Simulation summary

NaLiZnO₂ (C2/m) was studied in DFT-r2SCAN (remark: or more), where its hole mass in the heaviest direction equals 50 mₑ.
Within r²SCAN+rVV10, ilmenite-type NiMnO₃ is found to have a hole mass in the heaviest direction of 7.54 mₑ, a holes' distance to the next band at their edge of 0.10 eV, an electrons' least distance to the next band, among the states near their edge of 0.11 eV and a holes' least distance to the next band, among the states near their edge of 0.00 eV.
SmCrS₃ (Pnma) was studied in DFT-r2SCAN, where its hole mass in the heaviest direction equals 2.55 mₑ, its holes' distance to the next band at their edge equals 0.26 eV, its electrons' least distance to the next band, among the states near their edge equals 0.40 eV, its holes' least distance to the next band, among the states near their edge equals 0.00 eV, its distance from the electrons' edge to the other spin's equals 0.00 eV and its distance from the holes' edge to the other spin's equals 0.00 eV.
Within DFT-r2SCAN, ullmannite-type BiIrTe is found to have a hole mass in the heaviest direction of 0.30 mₑ, a holes' distance to the next band at their edge of 0.67 eV, an electrons' least distance to the next band, among the states near their edge of 0.00 eV, a holes' least distance to the next band, among the states near their edge of 0.40 eV and a complexity factor of the electrons in r2SCAN of 7.3.
CsKAsP₂ (Fmmm) was studied in DFT-r2SCAN, where its hole mass in the heaviest direction equals 1.162 mₑ, its holes' distance to the next band at their edge equals 1.04 eV and its complexity factor of the electrons equals 2.8.
Within DFT-r2SCAN, Pb2OIF (Cmme) is found to have a hole mass in the heaviest direction of 2.354 mₑ, a holes' distance to the next band at their edge of 0.41 eV, a mean mass of the heavier carrier of 1.52 mₑ and a ratio of the heavier carrier's mean mass to the lighter one's of 4.64.
InPS4 (I-4) was studied in DFT-r2SCAN, where its hole mass in the heaviest direction equals 1.24 mₑ, its holes' distance to the next band at their edge equals 0.57 eV, its least vertical distance from the electrons' band to the next, near its edge equals 0.34 eV and its holes' least distance to the next band, among the states near their edge equals 0.40 eV.
YVO4 (I41/amd) was studied in DFT-r2SCAN, where its hole mass in the heaviest direction equals 6.99 mₑ, its holes' distance to the next band at their edge equals 0.39 eV, its electrons' least distance to the next band, among the states near their edge equals 0.62 eV, its holes' least distance to the next band, among the states near their edge equals 0.08 eV, its distance from the electrons' edge to the other spin's equals 0.00 eV and its distance from the holes' edge to the other spin's equals 0.00 eV.
AgCd₂AlTe₄ (I4̄2m) was studied in r²SCAN+rVV10, where its hole mass in the heaviest direction equals 0.76 mₑ, its holes' distance to the next band at their edge equals 0.10 eV, its electrons' least distance to the next band, among the states near their edge equals 1.08 eV, its holes' least distance to the next band, among the states near their edge equals 0.04 eV, its distance from the electrons' edge to the other spin's equals 0.00 eV and its distance from the holes' edge to the other spin's equals 0.00 eV.
Within DFT-r2SCAN, α-lithium boron nitride (remark: or more) is found to have a hole mass in the heaviest direction of 50 mₑ.
Within DFT-r2SCAN, Be₂SnS₄ (I4̄) is found to have a hole mass in the heaviest direction of 1.02 mₑ, a holes' distance to the next band at their edge of 0.00 eV, a least vertical distance from the electrons' band to the next, near its edge of 0.87 eV, a holes' least distance to the next band, among the states near their edge of 0.00 eV, a distance from the electrons' edge to the other spin's of 0.00 eV and a distance from the holes' edge to the other spin's of 0.00 eV.
Within DFT-r2SCAN, Sr₂BiTaO₆ (P2₁/c) is found to have a hole mass in the heaviest direction of 0.74 mₑ, a holes' distance to the next band at their edge of 0.00 eV, an electrons' least distance to the next band, among the states near their edge of 0.22 eV, a holes' least distance to the next band, among the states near their edge of 0.00 eV, a distance from the electrons' edge to the other spin's of 0.00 eV and a distance from the holes' edge to the other spin's of 0.00 eV.